Task: estimate the optB88-vdW//r2SCAN+rVV10 result for the reaction MoCl5 → MoCl4* + Cl* at a full inhibitor layer of aniline (bound by aniline → C6H6N* + ½ H2; 2.7 per nm²) on bare (110) face of tungsten (1.48 nm² cell) (remark: not checked against measurements; from a constrained structure, not a true saddle; the inhibitors move aside, over an unknown barrier).
Answer: transition-state energy (relative to the separated reactants) -3.72 eV, activation barrier (from the adsorbed state) 0.14 eV and shift of the transition-state energy by the inhibitor (inhibited less uninhibited surface, each at its best site) 2.27 eV

Q: What does HSE06-D3(BJ)//r2SCAN+rVV10 give for the reaction HfCl4 → HfCl3* + Cl* at a full inhibitor layer of butyl(dimethylamino)dimethylsilane (bound by SiMe2(nBu)(NMe2) + H* → SiC6H15* + C2H7N; 2.5 per nm²) on a-HfO2 with a surface OH coverage of 6.7 per nm² (1.19 nm² cell) (remark: not checked against measurements; one patch of a glass that a learned potential made; the top may be a constrained point on the way into the layer; the top of the way in, as none of the reaction's own was located)?
A: The transition-state energy (relative to the separated reactants) is 0.54 eV and the shift of the transition-state energy by the inhibitor (inhibited less uninhibited surface, each at its best site) is 2.91 eV.

Q: What does rev-vdW-DF2//r2SCAN+rVV10 give for the reaction Cu-[C4H11Si]* + HfCl4 → Cu-HfCl3* + [C4H11Si]Cl at a full inhibitor layer of butylsilane (bound by SiH3(nBu) → SiC4H11* + ½ H2; 6.1 per nm²), less one molecule per cell, on bare Cu(111) (1.48 nm² cell) (remark: not checked against measurements; from a constrained structure, not a true saddle)?
A: The transition-state energy (relative to the separated reactants) is 2.05 eV and the activation barrier (from the adsorbed state) is 2.46 eV.